| Formula | Symmetry | System | Theory | Remark | Result |
|---|---|---|---|---|---|
| cubic intermetallic Hf<sub>6</sub>PtBi | #200 | neutral Bi on the Hf site (Bi<sub>Hf</sub>), supercell size: 32 atoms | rev-vdW-DF2 | - | density of states within about 0.4 eV of the Fermi level 0.865 states/eV per atom |
| Co5Al6 | C2/m | Fe substituting for Co (14-fold site), 1 in 15 | r2SCAN | - | density of states within about 0.4 eV of the Fermi level 0.409 states/eV per atom |
| CdHg3S4 | Pm-3m | - | HSE06 | - | density of states within about 0.4 eV of the Fermi level 0.227 states/eV per atom |
| cubic PtSbSe | #198 | - | r2SCAN | - | density of states within about 0.4 eV of the Fermi level 0.398 states/eV per atom |
| monoclinic intermetallic Ir<sub>2</sub>Ga | #10 | - | vdW-DF2 | - | density of states within about 0.4 eV of the Fermi level 0.573 states/eV per atom |
| trigonal hafnium tantalum selenide (HfTaSe<sub>4</sub>) | #164 | - | rev-vdW-DF2 | - | density of states within about 0.4 eV of the Fermi level 0.358 states/eV per atom |
| spinel MgV<sub>2</sub>O<sub>4</sub> | #227 | Ca atom occupying a vanadium lattice site (Ca<sub>V</sub>), with 25% calcium | SCAN | not the ground state; doubtful: the cells may differ in a second way, such as a distortion that only some of them made, so their differences needn't come from the stated change | density of states within about 0.4 eV of the Fermi level 0.327 states/eV per atom |
| tetragonal intermetallic RuNi<sub>4</sub>Pd | #123 | - | PBEsol | - | density of states within about 0.4 eV of the Fermi level 1.645 states/eV per atom; spin polarisation near the Fermi level -21.57 %; shear modulus (Hill average) 104.4 GPa; Young's modulus (Hill average) 273.5 GPa; elastic constant C11 395.5 GPa; elastic constant C12 140.3 GPa |